According to RPBE-D3//r2SCAN+rVV10, TaI5 adsorbed on hydroxylated α-Al2O3(0001) with 15.3 × 10¹⁴ bridging OH per cm² (associative (non-dissociative) adsorption at 0.73 nm⁻²) (remark: not checked against measurements; a bond of the surface opens) has an electronic adsorption energy ΔE_ads, exothermic negative of -1.54 eV.

At the transition-state theory on r2SCAN+rVV10 level, the reaction HfCl4 → HfCl3* + Cl* at a full inhibitor layer of benzotriazole (bound by benzotriazole → C6H4N3* + ½ H2; 4.7 per nm²) on clean Cu(111) surface (1.48 nm² supercell, gas pressure 10 Pa) (remark: not checked against measurements; from a constrained structure, not a true saddle; the product can fall back, so it assumes a further step that takes 1 s; with estimated vibrations) shows a log10 of net reaction events per site per second at 150 °C, disregarding competing reactions of -34.8, a log10 of net reaction events per site per second at 250 °C, disregarding competing reactions of -30.5 and a log10 of net reaction events per site per second at 350 °C, disregarding competing reactions of -27.5.

At the PBE0-D3(BJ) level, the gas-phase reaction La(iPrCp)3 → La(iPrCp)2 + iPrCp (remark: not checked against measurements) shows a bond dissociation enthalpy, ΔH_298 of 406.8 kJ mol⁻¹ and a reaction entropy at 298 K and 1 bar of 221 J/(mol K).

At the PBEsol on rescaled r2SCAN geometries level, N trapped at a vacancy in Zr [P63/mmc] (N next to 5 Zr, including the vacancy's formation, N taken from NH3 with release of H2) (remark: not checked against measurements; a site further from the vacancy may bind it more) shows a solution energy E_sol excluding zero-point energy of -0.09 eV and a ΔE_sol (with r2SCAN ZPE correction) of -0.52 eV.

According to PBE0-D3(BJ)//ωB97X-D3(BJ), the gas-phase dissociative ionization e⁻ + AlMe2(hfac) → AlMe(hfac) + CH3⁺ + 2 e⁻ (hfac: hexafluoroacetylacetonato) (remark: not checked against measurements) has a 0 K thermochemical threshold energy of 12.50 eV.

According to harmonic transition-state theory on rev-vdW-DF2, AlH2(N(CH3)3)* → AlH2* + N(CH3)3* on the Ir(111) surface (remark: this method missed its lab check on barriers; a bond is so stretched that an adsorbate may be little more than its pieces) has a log10 of the reverse rate constant in s⁻¹ at 300 °C, per site at unit coverages of 4.5.

At the r²SCAN level, Rh2MoO6 [P42/mnm, tetragonal] (cell and coordinates from the r²SCAN meta-GGA) (remark: it has a gap, or nearly one, in some functional, so may be no metal) shows a ballistic-limit conductance per cross-sectional area, current crossing the (001) plane of 0.139 ×10¹⁵ S/m², a ballistic-limit conductance per cross-sectional area, current crossing the (100) plane of 0.108 ×10¹⁵ S/m², a ballistic-limit conductance per cross-sectional area, current crossing the (110) plane of 0.118 ×10¹⁵ S/m², a ballistic-limit conductance per cross-sectional area, current crossing the (101) plane of 0.117 ×10¹⁵ S/m² and a ballistic-limit conductance per cross-sectional area, current crossing the (111) plane of 0.120 ×10¹⁵ S/m².

According to HISS, an O vacancy in amorphous Ga2O3 (180-atom sample no. 8) (remark: a learned potential made the glass; not checked against measurements) has a defect level +2/0 below E_C (positive = below the CBM), with each charge state at its minimum-energy site of 1.14 eV.

At the r2SCAN+rVV10 level, a C atom (in a molecule with no bond to the surface; bonded to H and 2 C) of intact adsorbed acetylacetone (enol) on amorphous SiO2 with a surface OH density of 4.1 nm⁻² (coverage = 0.69/nm2) (remark: one small patch, and a learned potential made the glass; the surface is metastable, as it has a lower form) shows a C-H bond distance of 1.08 Å, a shortest C-C bond distance of 1.38 Å, a d_max(C–C) of 1.42 Å and a z − z(top heavy atom of the adsorbate-free surface) of -0.3 Å.

At the PBEsol level, ScCoB4 [Pbam, orthorhombic] (r2SCAN-relaxed structure, c < a < b) shows a Fermi velocity averaged over the Fermi surface of 2.97 ×10⁵ m/s.

At the HSE06 level, t-phase Hf0.5Zr0.5O2 (space group P42/nmc) with 12.5 cation% Gd and 12.5 cation% Nb (0 GPa, Hf12Zr12Gd4Nb4O64 quasirandom supercell, single configuration) (remark: not checked against measurements; the tetragonal cell is distorted, and is tetragonal only on average) shows a shortest pseudocubic lattice parameter of 5.113 Å, a length of the middle pseudocubic axis of 5.126 Å and a max(a_pc, b_pc, c_pc) of 5.207 Å.

At the rev-vdW-DF2 level, a pair of adjacent Se vacancies in the same atomic plane of a freestanding 2H-WSe2 monolayer (remark: not checked against measurements) shows a binding energy of the complex (neutral defects, positive if bound) of 0.04 eV.

At the transition-state theory on r2SCAN+rVV10 (no better than guessing on published processes) level, the initial uptake of MoO2Cl2 after the inhibitor benzenethiol (100 Pa; a full layer wherever it stays) on bare Mo(110) vs. amorphous Si3N4 (4.3 nm⁻² NH2, 4.3 nm⁻² NH) (P_prec = 10 Pa) (remark: this method missed its lab check on sticking probabilities; first steps on ideal surfaces, not a film's selectivity; one patch of a glass that a learned potential made; the slab has a lower form; this approach missed its lab check on selectivity; uptake on Mo(110) may be too high) shows a lg of the substrate-to-substrate uptake rate ratio, Mo(110) divided by Si3N4, T = 550 °C of 9.2.

At the r²SCAN level, the Ge_C defect in β-carborundum (net charge: +2, number of unpaired electrons: 2) (remark: rough, as its electronic state depends on the k-points) shows an off-center displacement of Ge of 0.04 Å.

At the HSE06 on r2SCAN geometries level, an O atom (of a hydroxyl; neighbours Zn at 2.08 Å (which has 4 O), Zn at 2.08 Å (5 O), In at 2.18 Å (5 O); H at 0.988 Å; 0.99 Å from the defect) at interstitial H (charge +1; as a hydroxyl; nearest metals Zn at 2.5 Å, Zn at 2.6 Å, Ga at 2.7 Å, In at 2.7 Å and In at 2.9 Å) in amorphous In-Ga-Zn oxide (In:Ga:Zn = 2:2:1) (remark: such values missed their lab check; a learned potential made the glass) shows a ¹⁷O C_Q of -5.12 MHz and a quadrupolar asymmetry parameter η_Q of 0.79.

At the transition-state theory on optB88-vdW//r2SCAN+rVV10 (no better than guessing on published processes) level, the initial uptake of MoCl5 after the inhibitor trimethoxy(phenyl)silane (100 Pa; a full layer wherever it stays) on bare W(110) vs. amorphous Si3N4 (4.3 nm⁻² NH2, 4.3 nm⁻² NH) (P_prec = 10 Pa) (remark: r2SCAN+rVV10 missed its lab check on sticking probabilities; first steps on ideal surfaces, not a film's selectivity; one patch of a glass that a learned potential made; the slab has a lower form; this approach missed its lab check on selectivity; uptake on Si3N4 may be too high; uptake on W(110) may be too high) shows a lg of the substrate-to-substrate uptake rate ratio, W(110) divided by Si3N4, T = 250 °C of 0.0, a lg of the substrate-to-substrate uptake rate ratio, W(110) divided by Si3N4, T = 400 °C of 0.0 and a lg of the substrate-to-substrate uptake rate ratio, W(110) divided by Si3N4, T = 550 °C of 0.4.

According to ωB97M-V//ωB97X-D3(BJ), gaseous TiCl3(OPh) (name: trichloro(phenoxo)titanium) has an energy change on structural relaxation of the cation after vertical ionization of -0.47 eV and an anion relaxation energy (E_relaxed − E_neutral geometry) of -0.68 eV.

At the harmonic transition-state theory on rev-vdW-DF2 level, the reaction TaNCl2* → TaNCl* + Cl* on N-terminated ε-TaN(10-11) (remark: this method missed its lab check on barriers; no saddle, as the path falls straight to the products) shows a log10 of the rate constant of the forward reaction in s⁻¹ at 200 °C of 9.0, a log10 of the rate constant of the forward reaction in s⁻¹ at 300 °C of 9.6, a log10 of the rate constant of the forward reaction in s⁻¹ at 400 °C of 10.1 and a log10 of the reverse rate constant in s⁻¹ at 300 °C, per site at unit coverages of 8.3.

At the r2SCAN+rVV10 level, the band of the bend of NH bonded to two Si (mixed with the wag of NH2 bonded to Si; torsion of NH2 bonded to Si; the 3rd highest in wavenumber of 3 such; one mode per cell) at the reacting site after the step Mo(CO)6 → Mo(CO)5* + CO on (0001) surface of β-Si3N4 bearing 6.0 NH2 and 6.0 NH per square nanometer (A_cell = 1.5 nm²) (remark: not checked against measurements; the product may have lower forms) shows an integrated IR absorption intensity per cell, polarised along the surface normal of 3.7 km/mol.

According to r2SCAN+rVV10, an O vacancy near the o-Hf0.5Zr0.5O2(100)/a-SiO2 interface (5.0 Å into the amorphous SiO2 from interface 1, total charge 0, reaction: Si-Si + H2 → Si-H + H-Si) (remark: one path at one site in one model; may include a change elsewhere in the stack; not checked against measurements) has a forward activation energy of 1.99 eV, an energy of the transition state relative to the final state of 2.85 eV and an energy change of the reaction (products minus reactants) of -0.86 eV.

At the r2SCAN+rVV10 level, wurtzite GaN with Sc on 16.7% of the cation sites ((0001) film at -1% biaxial strain, one quasi-random Ga40Sc8N48 cell, single domain) (remark: this method missed its lab check) shows an effective piezoelectric coefficient d33,f of a clamped film along the film normal of 2.95 pm/V.

According to HSE06 on r2SCAN geometries, an O atom (neighbours Ga at 1.91 Å (which has 4 O), Zn at 2.02 Å (3 O), Zn at 2.04 Å (4 O), Zn at 2.10 Å (4 O); 3.43 Å from the defect) at an O vacancy (charge +1; the missing O was bonded to 1 Ga and 2 Zn; nearest metals Zn at 1.7 Å, Zn at 1.8 Å, Ga at 2.5 Å, Zn at 2.7 Å and Zn at 2.8 Å) in a-GaZnO (Ga:Zn = 1:5) (remark: not checked against measurements; a learned potential made the glass; this form is never the stable one in HSE06) has a ¹⁷O isotropic hfcc of -45.9 MHz, a smallest-magnitude principal value of the ¹⁷O hyperfine tensor of -38.0 MHz, a ¹⁷O HFC tensor principal value of intermediate magnitude of -38.2 MHz and a principal ¹⁷O hyperfine coupling constant of largest magnitude of -61.6 MHz.

At the a collision-limit estimate on PBE0-D3(BJ) with Lindemann falloff level, the gas-phase reaction C2H4 → CH2CH + H (remark: not checked against measurements) shows an upper bound on the rate constant as log10(k/s⁻¹), 300 °C, 100 Pa N2 of -25.5.

According to HSE06, the Zr_Al defect in aluminium antimonide (remark: this method missed its lab check on levels) has a ZPL (e⁻ capture at q = +1) of 0.96 eV, a lattice relaxation energy for electron capture by the +1 charge state of 0.08 eV, a photoluminescence peak energy for radiative recombination of a conduction-band electron with the defect in charge state +1 of 0.88 eV and a free-to-bound emission linewidth at 300 K (electron capture in charge state +1) of 0.15 eV.

At the PBEsol ΔSCF on r2SCAN+rVV10 geometries level, a surface Mo atom (bonded to H, O and 10 Mo; 1.1 Å below the adsorbate-free surface's top heavy atom) beside reacted HCl (split into Cl (on Mo) and H (on Mo)) on Mo(110) slab with a p(2×1) array of O adatoms in threefold-coordinated hollows (½ monolayer) (coverage = 0.89/nm2) (remark: other products may be lower) shows a Mo 3d5/2 binding energy (referenced to the Fermi level, calibrated to one measured line) of 228.07 eV and an E_B(Mo 3d5/2) − E_B(substrate Mo 3d5/2) of 0.17 eV.

According to r2SCAN+rVV10, CpH adsorbed on bare Rh(111) (associative (non-dissociative) adsorption at 1.01 nm⁻²) has a shortest bond from adsorbate C to surface Rh of 2.10 Å and a maximum change in C–C bond length upon adsorption of 0.142 Å.

At the r²SCAN level, TiP-type HfAs (cell and coordinates from the r²SCAN meta-GGA) shows a Fermi velocity averaged over the Fermi surface of 5.29 ×10⁵ m/s.

At the r2SCAN ΔSCF on r2SCAN+rVV10 geometries level, a C atom (bonded to 3 H and N; one of 2 alike) of gaseous 1-dimethylamino-2-methyl-2-propanol (Hdmamp) (single molecule in vacuum) shows a binding energy E_b of the carbon 1s level with respect to the vacuum level on a scale anchored to one measured peak of 291.37 eV, a shift in C 1s core ionisation energy relative to carbon attached to 4 H in CH4 gas of 0.53 eV, a C 1s binding-energy shift excluding final-state relaxation, relative to C coordinated to 4 H in gaseous CH4 of 1.17 eV and a screening term in ΔE_B(C 1s) relative to C bound to 4 H in CH4(g) of -0.64 eV.

According to harmonic transition-state theory on r2SCAN+rVV10//rev-vdW-DF2, Cl atom transfer from adsorbed SiClF to the Si-terminated (112) surface of tetragonal WSi2, leaving SiF* (remark: the same calculation in rev-vdW-DF2 missed its lab check on barriers; the surface itself rearranges) has a log10 of the reverse rate constant in s⁻¹ at 300 °C, per site at unit coverages of 7.2.

At the ωB97X-D3(BJ) level, gaseous GaCl2 (name: gallium dichloride) shows a vibrational zero-point energy of 0.058 eV.

At the ωB97M-V/SMD//B3LYP-D4 level, the second transition state in the aqueous cleavage of the Si-Ge bond of Si(GeH3)(OH)2-GeH3 (a cluster model of SiGe) by water (helped by F⁻) (3 further explicit waters, etchant at 1 mol/L, direct path with no adduct; at this point: H transfer) shows a central Si atomic charge (IAO) of 1.55 e and an IAO charge q(Ge) of the leaving atom of -0.16 e.

At the scalar-relativistic CCSD(T) level, a two-atom system of uncharged Al and Au in free space (lowest state found, head-on (180° c.m. scattering), c.m. energies) (remark: not checked against measurements) shows an internuclear separation at closest approach for E = 1 eV of 1.749 Å, an internuclear separation at closest approach for E = 3 eV of 1.674 Å, an internuclear separation at closest approach for E = 10 eV of 1.515 Å, an internuclear separation at closest approach for E = 30 eV of 1.305 Å, an internuclear separation at closest approach for E = 100 eV of 1.048 Å and an internuclear separation at closest approach for E = 300 eV of 0.806 Å.